Simulation summary

Sc2S3 (Fddd) | r2SCAN with spin–orbit coupling | valence-band ΔSO: 0.098 eV | spin splitting of the valence band: 0.00 meV | valence-band spin-splitting strength αv: 0.00 eV Å | energy separation of the spin-split conduction bands: 0.00 meV | coefficient α of the linear-in-k spin splitting in the conduction band: 0.00 eV Å
Ba3CaS4 (Cmmm) | r2SCAN with spin–orbit coupling | valence-band ΔSO: 0.15 eV | spin splitting of the valence band: 0.00 meV | valence-band spin-splitting strength αv: 0.00 eV Å | energy separation of the spin-split conduction bands: 0.00 meV | coefficient α of the linear-in-k spin splitting in the conduction band: 0.00 eV Å
cubic Zn(NO3)2 (No. 205) | r2SCAN with spin–orbit coupling | valence-band ΔSO: 0.003 eV | spin splitting of the valence band: 0.00 meV | valence-band spin-splitting strength αv: 0.00 eV Å | energy separation of the spin-split conduction bands: 0.00 meV | coefficient α of the linear-in-k spin splitting in the conduction band: 0.00 eV Å
trigonal CaMg2Sb2 (No. 164) | r2SCAN with spin–orbit coupling | valence-band ΔSO: 0.66 eV | spin splitting of the valence band: 0.00 meV | valence-band spin-splitting strength αv: 0.00 eV Å | energy separation of the spin-split conduction bands: 0.00 meV | coefficient α of the linear-in-k spin splitting in the conduction band: 0.00 eV Å